DFT results

r2SCAN+U and HSE06 run on norbergite-type Fe3BO6 finished: total (electronic + ionic) dielectric constant = 16.1
DFT-r2SCAN run on GaRuF6 in R-3, no. 148 finished: maximum phonon frequency = 644 cm^-1, highest Γ-point LO phonon wavenumber = 643 cm^-1, average phonon frequency ⟨ω⟩ = 308 cm^-1, Θ_D from the first moment of the phonon DOS = 592 K, max. phononic bandgap width = 21 cm^-1, energy of zero-point lattice vibrations = 57.4 meV per atom
DFT-r2SCAN run on 4H-copper finished: plasma frequency ω_p = 8.9 eV, ⟨v_F²⟩^(1/2) = 1.08 ×10⁶ m/s, spin-summed density of states at the Fermi energy = 0.30 per eV per atom, total e–ph coupling constant = 0.14, electron-phonon coupling parameter for transport = 0.14, phonon energy at which the cumulative transport electron-phonon coupling reaches half its total = 18 meV [experiment: Cu (Fm-3m): plasma energy = 9 eV (approximate, Drude plasma energy), electron–phonon coupling constant = 0.08 (femtosecond pump-probe reflectivity)]
DFT-r2SCAN run on La2Hf2O7 (lanthanum hafnate) in Cmc2_1, no. 36 finished: highest polar LO phonon frequency = 786 cm^-1
DFT-HSE06 run on MnP4O11 in P21/c finished: clamped-ion dielectric permittivity ε(∞) = 2.37, refractive index n = 1.54, birefringence = 0.029, reflectivity below the band gap = 0.045, electronic polarizability = 16.4 Å³ per formula unit
r2SCAN+SOC run on ordered CuAlSe0.5S1.5 in C2, no. 5, mobile electrons finished: thermopower S with 1e+18 carriers/cm³ at room temperature = -324 μV K⁻¹, thermopower S with 1e+19 carriers/cm³ at room temperature = -148 μV K⁻¹, thermopower S with 1e+20 carriers/cm³ at room temperature = -72 μV K⁻¹
DFT-r2SCAN run on GdPS in Pnma, no. 62, for T = 300 K finished: median group velocity v_g of the heat carriers in the most thermally resistive direction = 1.9 km s⁻¹, median phonon scattering time for heat-carrying modes in the direction of poorest heat conduction = 24 ps
DFT-r2SCAN run on farringtonite Mg3(PO4)2 in P21/c, at 600 K finished: frequency below which phonons contribute 50% of κ_L in 100 nm grains = 95 cm^-1, frequency below which phonons contribute 90% of κ_L in 100 nm grains = 235 cm^-1
r2SCAN+U run on FeSb2O4 in P42/mbc finished: ΔE_f = -1.51 eV atom⁻¹
DFT-r2SCAN run on CaMn2P2 in I4/mmm (remark: has imaginary modes; without LO-TO splitting) finished: top zone-centre optical mode = 318 cm^-1
DFT-r2SCAN run on Sr2Mg17 in P63/mmc finished: Sr-projected mean phonon frequency = 86 cm^-1, Mg-projected mean phonon frequency = 177 cm^-1
DFT-r2SCAN run on SmRhZn in Pnma, no. 62 finished: temperature coefficient of resistance (TCR) at room temperature = 0.35 % per K, 77 K resistivity = 6.1 uOhm cm, 8 nm wire resistivity at room temperature along the best of three axes = 33 uOhm cm, current-weighted MFP at room temperature = 6.0 nm, Drude lifetime τ_D at room temperature = 10 fs, Wiedemann–Franz estimate of κ_e at room temperature = 24 W/(m K)